Simulation summary

* CaIr2Ni4 (space group I4/mmm), 193Ir Mössbauer spectrum: r2SCAN Ir IS vs. Ir metal 1.33 mm/s
* In2Ir2Mg (space group Immm), 193Ir Mössbauer spectrum: r2SCAN Ir IS vs. Ir metal -0.01 mm/s
* IrMg2Sc3 (space group Cmmm), 193Ir Mössbauer spectrum: r2SCAN Ir IS vs. Ir metal 1.82 mm/s
* FeIrLaO6 (space group P312), 193Ir Mössbauer spectrum: r2SCAN Ir IS vs. Ir metal 0.78 mm/s
* Ir2O12Sr7Yb (space group R32), 193Ir Mössbauer spectrum: r2SCAN Ir IS vs. Ir metal -1.25 mm/s
* Sc2ZrNiIr2Al3 (space group Amm2), 193Ir Mössbauer spectrum: r2SCAN Ir IS vs. Ir metal 2.03 mm/s
* ZrIrIn5 (space group P4/mmm), 193Ir Mössbauer spectrum: r2SCAN Ir IS vs. Ir metal -0.96 mm/s
* IrRu3Sc2 (space group P63/mmc), 193Ir Mössbauer spectrum: r2SCAN Ir IS vs. Ir metal 1.33 mm/s
* F6IrRb3 (space group C2/m), 193Ir Mössbauer spectrum: r2SCAN Ir IS vs. Ir metal -3.07 mm/s
* Co2IrO6 (space group P42/mnm), 193Ir Mössbauer spectrum: r2SCAN Ir IS vs. Ir metal 0.43 mm/s
* CuGaIrNi (space group F-43m), 193Ir Mössbauer spectrum: r2SCAN Ir IS vs. Ir metal -0.58 mm/s, Mössbauer quadrupole splitting of iridium 0.00 mm/s
* CaRhIr2Al4 (space group R-3m), 193Ir Mössbauer spectrum: r2SCAN Ir IS vs. Ir metal 0.41 mm/s